Computed values

## Zn<sub>2</sub>MgTe<sub>3</sub> (Cc), (010) surface, thickness t = 6.6 Å
DFT-PBEsol results
ionization energy: 5.26 eV

## La<sub>2</sub>GeI<sub>2</sub> (P-3m1), sheet, 2-layer slab
PBEsol+D3 results
ionization energy: 4.84 eV

## MoSSe (Pmma), sheet, 2-layer slab
HSEsol results
ionization energy: 5.80 eV

## Na<sub>2</sub>KP (Pmmn), (010) surface, thickness t = 6.4 Å
r2SCAN+D3(BJ) results
ionization energy: 2.67 eV

## CrCsSe<sub>2</sub> (R-3m), (11-20) surface, thickness t = 7.7 Å
r2SCAN+rVV10 results
ionization energy: 3.33 eV

## BiAlS<sub>2</sub> (R-3m), (11-20) surface, thickness t = 10.5 Å
rev-vdW-DF2 results
ionization energy: 5.02 eV

## Sr<sub>2</sub>OTe (Cmcm), (100) surface, thickness t = 10.6 Å
HISS results
ionization energy: 4.12 eV

## SnCa<sub>2</sub>Te<sub>3</sub> (P-3m1), (10-10) surface, thickness t = 11.6 Å
DFT-PBEsol results
ionization energy: 3.64 eV

## ordered W<sub>0.5</sub>Mo<sub>0.5</sub>S<sub>1.5</sub>Se<sub>0.5</sub>, sheet
PBE0@PBE results
remark: doubtful
ionization energy: 6.44 eV

## PtSn<sub>4</sub>S<sub>9</sub>Se (Cm), sheet, 1 monolayer
HISS results
remark: doubtful
ionization energy: 7.51 eV

## AgBiSF2 (Cmcm), (110) surface, 11.0 Å film
DFT-PBEsol results
ionization energy: 5.98 eV

## cadmium chloride (R-3m), sheet, 5-layer slab
DFT (LDA) results
ionization energy: 8.07 eV

## barium zincate (Pna2<sub>1</sub>), (100) surface, thickness t = 15.8 Å
r2SCAN+D3(BJ) results
ionization energy: 2.58 eV

## Pb<sub>3</sub>S<sub>2</sub>Se (P2<sub>1</sub>/m), (100) surface, thickness t = 14.6 Å
LAK results
ionization energy: 4.86 eV

## Ga2SSeTe (010) (Cc), 13.7 Å thick layer
sX-LDA results
ionization energy: 5.99 eV

## ZrSnSe4 (Cmc21), sheet, 1 layer
MS-PBEl results
ionization energy: 4.97 eV

## Rb2NiBr5 (I4mm), (100) surface, 11.1 Å film
DFT-PBEsol results
ionization energy: 5.91 eV

## orthorhombic beryllium silicon nitride (Pna2<sub>1</sub>), (010) surface, thickness t = 14.4 Å
rSCAN results
ionization energy: 6.70 eV

## In<sub>2</sub>SiS<sub>3</sub> (P-1), sheet, 3-layer slab
DFT-HSE06 results
ionization energy: 5.11 eV

## ordered CdS<sub>0.2</sub>Se<sub>0.8</sub> (I-4), (100) surface, thickness t = 4.8 Å
HISS results
ionization energy: 6.88 eV

## Ga5NP4 (Imm2), (100) surface, 7.4 Å film
DFT-r2SCAN results
ionization energy: 5.72 eV

## Pb3S2Te (C2/c), (010) surface, 19.5 Å film
HISS results
ionization energy: 5.06 eV

## Cu<sub>2</sub>Ba<sub>2</sub>O<sub>3</sub>, (100) film, approximately 13 Å thick, indexed in the unit cell of the ordered structure
SG4 results
ionization energy: 3.33 eV

## In7GaSe8 (R3m), sheet, 2 layers
r2SCAN+D3(BJ) results
remark: doubtful
ionization energy: 5.94 eV

## InBiS<sub>3</sub> (Pnma), (001) surface, thickness t = 19.5 Å
r2SCAN+SOC results
ionization energy: 6.19 eV

## ReMoS<sub>4</sub>, sheet
r2SCAN+SOC results
ionization energy: 4.96 eV

## RhSbSe<sub>4</sub> (C2/m), sheet, 3-layer slab
DFT-r2SCAN results
ionization energy: 5.75 eV

## LaNiSb (P63/mmc), (11-20) surface, 8.7 Å film
DFT-PBEsol results
ionization energy: 3.89 eV

## ordered In<sub>0.6</sub>Al<sub>0.4</sub>Sb (Imm2), (100) surface, thickness t = 9.0 Å
DFT-r2SCAN results
ionization energy: 4.93 eV

## ordered ZrS<sub>0.5</sub>Se<sub>1.5</sub> (Pmn2<sub>1</sub>), sheet, 1 monolayer
DFT (LDA) results
ionization energy: 5.91 eV

## Fr4RbBr5 (Immm), (010) surface, 10.9 Å film
DFT-PBEsol results
ionization energy: 5.62 eV

## ordered Ga<sub>0.2</sub>Al<sub>0.8</sub>P<sub>0.4</sub>As<sub>0.6</sub> (R3m), (11-20) surface, thickness t = 4.0 Å
DFT-PBEsol results
ionization energy: 5.70 eV